Simulation summary

We ran harmonic transition-state theory on optB88-vdW//rev-vdW-DF2 on the elementary step SiHOCH₃* → CH₃O* + SiH* over silicon-terminated ZrSi₂(021) indexed with c < a < b (remark: the same calculation in rev-vdW-DF2 missed its lab check on barriers) and found that its 200 °C forward rate constant, log10(k/s⁻¹) is 8.2, its 300 °C forward rate constant, log10(k/s⁻¹) is 9.1, its 400 °C forward rate constant, log10(k/s⁻¹) is 9.8 and its log₁₀(k_−1/s⁻¹), reverse step, per site with θ = 1 for each reacting adsorbate, T = 300 °C is 1.3. When a defect pair of N-site F and Ga-site Al in GaN (charge 0, atom: F with 1 Al at 1.75 Å and 1 Ga at 2.00 Å, part of the defect) is calculated with PBEsol ΔSCF on r2SCAN geometries (remark: such values missed their lab check, which had only other elements), the F 1s core-level binding energy shift relative to substitutional F on the N site in charge state +2 is -1.22 eV. When an O atom (bonded to 1 In, 1 Ga and 1 Zn at 1.85 to 2.13 Å) in amorphous In-Ga-Zn oxide (In:Ga:Zn = 2:1:3) (defect-free, quenched sample 7) is calculated with r2SCAN (remark: such values missed their lab check; a learned potential made the glass), the nuclear quadrupole coupling constant C_Q of ¹⁷O is 5.33 MHz and the η_Q is 0.28. We ran LDA on ZrSSe(S-Zr-Se)/HfSe₂ on sliding AbC AbC → AbC BcA, ZrSSe on top and its atoms listed from the bottom (anion positions in capital letters, lowest plane first, strained to remove the lattice mismatch) (remark: not checked against measurements) and found that its a-axis lattice constant is 3.666 Å. We ran HSE06 on vanadium (V, which isn't a vacancy) on Si's site next to interstitial F in 4H-SiC [P63mc] (4H polytype, charge -2, spin 1, on the hexagonal site of Si, about Cs symmetry, nucleus: Si with 4 C at 1.82 to 1.90 Å, 3.11 Å from the atom with the most spin, mean of 2 alike) and found that its Voronoi atomic spin population ρ is 0.005 electrons, its N_s↑ − N_s↓ in the atom's PAW sphere is 0.003 electrons, its spin-up minus spin-down p occupation in the atom's PAW sphere is 0.003 electrons and its integrated d spin density inside the atomic PAW sphere is -0.001 electrons. We ran PBEsol ΔSCF on r2SCAN+rVV10 geometries on an N atom (bonded to 2 C and Zr, and to Si of the surface; one of 2 alike) of intact adsorbed ZrCp(NMe2)3 on bare NiSi(010), in the setting Pnma, whose b is the shortest axis (coverage 0.44 per nm²) (remark: not checked against measurements; the thin slab distorts; the surface is metastable, as it has a lower form; partly dissociated, with a bond stretched by over 18%) and found that its core-level N 1s binding-energy shift (relative to N bonded to 2 C and Zr in gaseous ZrCp(NMe2)3, a mean over 3 such atoms, after adding the adsorbate-free surface's work function) is 0.82 eV. When Pt at the Ru/TiN coincidence phase boundary, (0001) plane of Ru against the Ti-terminated (111) plane of TiN (1 solute per 1.01 nm², 16:13 surface unit cell match, twist angle 13.9°, TiN strain 0.3% and 0.3%) is calculated with PBEsol (remark: not checked against measurements; an idealized interface, with no sites tried inside the TiN), the segregation energy at the preferred site with respect to the substitutional position in bulk Ru (negative = exothermic) is -0.66 eV. We ran r2SCAN+rVV10 on the ligand transfer O* + COF2 → O-COF* + F*, which hands F to a top Al atom (originally bonded to 3 O) on adsorbate-free amorphous Al₂O₃ (1.11 nm² slab cell) (remark: one patch of a glass that a learned potential made) and found that its product-state length of the new F-Al bond is 1.67 Å and its product-state length of the new C-O bond is 1.28 Å. We ran rev-vdW-DF2 on solid Zr(C13H14)(OMe)(Me) (C13H14 has SMILES CC(C)(c1ccc[cH-]1)c1ccc[cH-]1) (crystal of discrete molecules packed in P21/c, 4 f.u. in the primitive cell) and found that its lowest zone-centre optical phonon wavenumber is 28 cm-1. We ran HSE06 on Al-site Ti in AlN (charge 0, spin 1/2, about Cs symmetry, nucleus: Al with 4 N at 1.87 to 1.90 Å, 3.13 Å from the atom with the most spin, mean of 2 alike) (remark: the isotropic part lacks core polarization) and found that its a_iso(²⁷Al) is 10.5 MHz and its ²⁷Al anisotropic hyperfine constant b (A∥ = a + 2b) is 0.99 MHz. When HfO₂ in the polar orthorhombic phase (space group Pca2_1, No. 29) with uncompensated V_O on 3.12% of O sites (biaxially strained (+2%) (111) film, Hf₃₂O₆₂ cell, single-domain polarization reversal passing through the tetragonal phase) is calculated with HSE06 on r2SCAN+rVV10 geometries (remark: the tetragonal structure is distorted), the computed band gap E_g (at the transition state) is 2.26 eV. When surface decomposition of CH₃CH(CH₃)N* to CH₃C(CH₃)N* + H* on the Al termination of Ni₂Al₃(101̄1) is calculated with r2SCAN+rVV10//rev-vdW-DF2 (remark: not checked against measurements), the energy change of the surface reaction, each species adsorbed on its own is 0.10 eV. We ran DD-RSH-CAM on Zn-site Sb in ordered Mg₀.₂₅Zn₀.₇₅Se [P4̄3m] (ordered alloy) and found that its minimum Sb–Se interatomic distance in charge state 0 is 2.72 Å, its Sb off-site displacement, q = 0 is 0.77 Å, its minimum Sb–Zn interatomic distance in charge state -1 is 2.70 Å and its Sb off-site displacement, q = -1 is 0.80 Å. When GaN in the NaCl (B1) structure containing 12.5% lithium and 25% hafnium on the metal sites (σ = 0, single SQS configuration, Ga₃₀Hf₁₂Li₆N₄₈) is calculated with r2SCAN+rVV10, the average Bader charge per Ga atom is 1.68 e, the average Bader charge per Li atom is 0.89 e, the average Bader charge per Hf atom is 2.44 e and the average Bader charge per N atom is -1.77 e. We ran DD-r2SCAN on a defect pair of an interstitial H atom and O-site N in bixbyite In₂O₃ [Ia3̄] (μ_tot(q = +1) = 1 μB, μ_tot(q = 0) = 0 μB, q = +1 in a metastable atomic configuration) (remark: one charge is never the lowest (negative U); such barriers missed their lab check, and real ones can be far lower) and found that its classical barrier for electron capture at charge state +1 (configuration-coordinate diagram) is 0.24 eV and its Marcus activation energy for electron capture by the defect in charge state +1 is 0.40 eV. When an O atom (bonded to 1 In, 1 Ga and 1 Zn; 2.63 Å from the defect) at an O vacancy holding one H (charge +1; as H on metal; the missing O was bonded to 1 In and 2 Ga; nearest metals Ga at 1.7 Å, Ga at 2.1 Å, In at 2.5 Å, Ga at 3.0 Å and Zn at 3.6 Å) in amorphous In-Ga-Zn oxide (In:Ga:Zn = 3:2:1) is calculated with r2SCAN (remark: such values missed their lab check; a learned potential made the glass), the nuclear quadrupole coupling constant C_Q of ¹⁷O is 5.90 MHz and the η_Q is 0.12. We ran RPBE ΔSCF on r2SCAN+rVV10 geometries on an F atom (bonded to Ir of the surface; one of 2 alike) of reacted SF4 (split into F2OS (with O from the slab, on Ir) and 2 × F (on Ir)) on Ir(111) with a quarter monolayer of O adsorbed at fcc hollows in a (2×2) pattern (θ = 0.98 nm⁻²) (remark: not checked against measurements; other products may be lower) and found that its ΔE_B(F 1s) + Φ(adsorbate-free surface), relative to the average over 4 F bonded to S in gaseous SF₄ is -6.29 eV. We ran rev-vdW-DF2 on IrCl(CO)3 adsorbed on Al/Ir-terminated IrAl(110) precovered with 3.9 Al per nm² (1.02 nm² cell) (remark: this method missed its lab check on clean surfaces; an adsorbed state may be short-lived; it may split as it lands; the clean surface was searched harder than the layer) and found that its change in adsorption energy relative to the clean surface (positive = weaker binding) is 0.14 eV. We ran transition-state theory with Eckart tunneling on PW6B95-D3(BJ)//ωB97X-D3(BJ) (ωB97X-V for some structures) on the gas-phase ligand exchange Mo(CH3)F5 + Al(CH3)3 → Mo(CH3)2F4 + Al(CH3)2F (remark: not checked against measurements; overstated, as the saddle lies below the reactants) and found that its log10 rate constant (cm3 molecule-1 s-1, 100 °C, high-P limit) is -9.9, its log10 rate constant (cm3 molecule-1 s-1, 200 °C, high-P limit) is -10.9, its log10 rate constant (cm3 molecule-1 s-1, 300 °C, high-P limit) is -11.6 and its log10 rate constant (cm3 molecule-1 s-1, 400 °C, high-P limit) is -12.1. We ran r2SCAN on interstitial O at the interfaces of SiO₂ on both polar surfaces of Al₀.₂₅Ga₀.₇₅N (2.4 Å into the Al0.25Ga0.75N from interface 2, the N face, (000-1), of Al0.25Ga0.75N against SiO2, bonded to 2 Al + 2 Ga at charge +2, bonded to 2 Al + 1 Ga at charge -2) (remark: one site in one model; a metastable level in HSE06; includes a wider rearrangement of the stack; the defect moves or rebonds away from this site; its depth differs with its charge; the same calculation in HSE06 missed its lab check) and found that its thermodynamic charge transition level ε(+2/+1) referenced to the Al₀.₂₅Ga₀.₇₅N valence band maximum is 1.14 eV and its thermodynamic charge transition level ε(+1/0) referenced to the Al₀.₂₅Ga₀.₇₅N valence band maximum is 0.91 eV. We ran HSE06 on F on O's site next to interstitial H in HfSiO4 [I41/amd] (charge -1, spin 1/2, about C1 symmetry, nucleus: O with 1 Si at 1.61 Å and 2 Hf at 2.20 Å, 2.2 Å from the atom with the most spin) (remark: this charge is never the stable one) and found that its ¹⁷O HFC principal value A_ii (lowest in magnitude) is -1.96 MHz, its ¹⁷O principal hyperfine coupling constant (middle by magnitude) is 3.75 MHz, its ¹⁷O A-tensor eigenvalue of largest magnitude is 4.08 MHz and its core-polarisation term of the isotropic ¹⁷O HFCC is 0.67 MHz. When Y-site Zr in C-type Y₂O₃ (Y site with 6 O ligands, mean bond length 2.28 Å, net spin moment 1 μB when the charge is 0 and 0 μB when it is -1, metastable geometry at charge 0) is calculated with HSE06 (remark: such barriers missed their lab check, and real ones can be far lower), the classical barrier for electron capture at charge state 0 (configuration-coordinate diagram) is 0.11 eV and the Marcus activation energy for electron capture by the defect in charge state 0 is 0.10 eV. We ran r2SCAN+rVV10//rev-vdW-DF2 on loss of N(CH₃)₂ from Ti(N(CH₃)₂)2Cl₂* to give Ti(N(CH₃)₂)Cl₂* + N(CH₃)₂* on Si/Ti-terminated Ti₅Si₃(0001) (remark: the same calculation in rev-vdW-DF2 missed its lab check; run without spin, with rev-vdW-DF2's change with spin added; the program warned about an electronic state; the barrier may be far too high, as the path may not begin at the reactant's lowest pose; it probably has a faster way to split) and found that its E_TS − E_IS, with the adsorbed reactant as initial state is 0.67 eV and its E_TS relative to the gas-phase reactant is -3.01 eV. When Zn(C₂H₅)₂ adsorbed on Mo(110) with an Br precoverage of 5.3 nm⁻² (slab cell with a surface area of 1.12 nm²) is calculated with rev-vdW-DF2 (remark: the layer rearranges into a higher form than its reference, and a lower one may exist), the net atoms-in-molecules (AIM) charge of the adsorbate is -0.26 e, the work function shift upon adsorption is -0.20 eV and the upper end of the adsorbate's harmonic vibrational spectrum is 3001 cm-1.